First-principles data

## Ag3BiSe3 in R3c
r²SCAN shifted to the HSE06 gap with spin–orbit coupling results
long-wavelength index of refraction: 3.37
electronic part of the relative permittivity (εel): 11.4
RI at 589 nm: 4.57
Δn(λ → ∞): 0.005
birefringence (λ = 589 nm): 0.279
direct optical absorption onset E_onset at 1 μm⁻¹: 1.43 eV